[DD-PBE0 on r²SCAN geometries] an extra Mo atom in amorphous Al2SiO5, charge +3, Fermi level at mid-gap, mean over cells' lowest sites (remark: not checked against measurements; a learned potential made the glass): solution energy (atomic Mo reference) = -3.31 eV
[RPBE on r²SCAN geometries] hexagonal hafnium diboride [No. 191], Pt_Hf center, element-rich limits at μ_i = μ_i(pure element) or where a vacancy formation energy reaches zero, other compounds neglected (remark: not checked against measurements; may not be converged with the cell's size): solution energy of Pt under Hf-rich conditions, relative to bulk Pt = 5.33 eV, solution energy of Pt under B-rich conditions, relative to bulk Pt = 2.40 eV
[HSE06 on r²SCAN geometries] single La interstitial in low-density amorphous SiO2, q = +2, E_F = E_g/2 above the VBM, average of the lowest-energy sites of all cells (remark: not checked against measurements; the glass is a bond-switching model): solution energy (atomic La reference) = -4.37 eV
[r²SCAN+rVV10 on rescaled r²SCAN geometries] trigonal Al3Ni2 [No. 164], iodine trapped by the nickel vacancy, 4 Ni and 5 Al neighbouring I, after migration of one Al from its own sublattice to that of Ni, energy to create the vacancy included, I supplied by I2 gas, Ni removed to a pure Ni reservoir (remark: not checked against measurements): solution energy without ZPE correction = 4.98 eV, solution energy including r2SCAN zero-point energy = 5.00 eV
[RPBE on r²SCAN geometries] tetragonal Al3Ru2 [No. 139], Cr_Al center, energetically preferred site among the inequivalent ones (remark: not checked against measurements): solution energy of Cr relative to bulk Cr and bulk Al = 1.50 eV
[optB86b-vdW on r²SCAN geometries] cubic rhodium aluminide [No. 221], Ta_Al center, element-rich limits at μ_i = μ_i(pure element) or where a vacancy formation energy reaches zero, other compounds neglected (remark: not checked against measurements; may not be converged with the cell's size): solution energy of Ta under Rh-rich conditions, relative to bulk Ta = -0.17 eV, solution energy of Ta under Al-rich conditions, relative to bulk Ta = 1.56 eV
[DD-PBE0 on r²SCAN geometries] extra Y atom in PSG with P:Si = 1:8, charge state 0, averaged over the lowest-energy site in each cell (remark: not checked against measurements; the glass is a bond-switching model): solution energy (atomic Y reference) = -5.72 eV
[optB86b-vdW on r²SCAN geometries] Ta2AlC [P63/mmc], Na on Al's site (remark: not checked against measurements): solution energy of Na relative to bulk Na and bulk Al = 2.75 eV